Li3BiO(OH)4·2H2O (space group P-1)
functional: r2SCAN shifted to the HSE06 gap + spin-orbit coupling
refractive index at 15° from [001] at a wavelength of 589 nm: 1.75
refractive index for 589 nm light polarised at an angle of 15° to the a-axis: 1.79
refractive index at 589 nm in a direction 19° from the b axis: 1.82

barium strontium arsenide (BaSr8As6) (space group R-3)
functional: r2SCAN+rVV10 shifted to the HSE06 gap
ordinary refractive index at 589 nm: 3.77
refractive index at 589 nm for light polarized along c: 3.30

rubidium lead chloride (Rb2PbCl4) (space group Pbam)
functional: r2SCAN shifted to the HSE06 gap + spin-orbit coupling
index of refraction along a at a wavelength of 589 nm: 1.79
refractive index nb at 589 nm: 1.81
refractive index at 589 nm for light polarized along c: 1.83

Li5VO4 (space group P-1)
functional: r2SCAN+U shifted to the HSE06 gap
refractive index at 589 nm in a direction 50° from the b axis: 1.77
refractive index for 589 nm light polarised at an angle of 33° to the a-axis: 1.86
refractive index at 46° from [001] at a wavelength of 589 nm: 1.90

SrCoTaO5 (space group C2/c)
functional: r2SCAN+U shifted to the HSE06 gap
refractive index at 24° from [001] at a wavelength of 589 nm: 2.08
refractive index for 589 nm light polarised at an angle of 46° to the a-axis: 2.19
refractive index nb at 589 nm: 2.19

strontium calcium arsenide (Sr2CaAs2) (space group Ibam)
functional: r2SCAN+rVV10 shifted to the HSE06 gap
index of refraction along a at a wavelength of 589 nm: 3.22
refractive index nb at 589 nm: 3.19
refractive index at 589 nm for light polarized along c: 3.40

SrCa2IrO5 (space group Immm)
functional: r2SCAN shifted to the HSE06 gap
index of refraction along a at a wavelength of 589 nm: 0.04
refractive index nb at 589 nm: 2.10
refractive index at 589 nm for light polarized along c: 2.13

LiHgSBr (space group Pmma)
functional: r2SCAN+rVV10 shifted to the HSE06 gap
index of refraction along a at a wavelength of 589 nm: 2.23
refractive index nb at 589 nm: 1.96
refractive index at 589 nm for light polarized along c: 2.23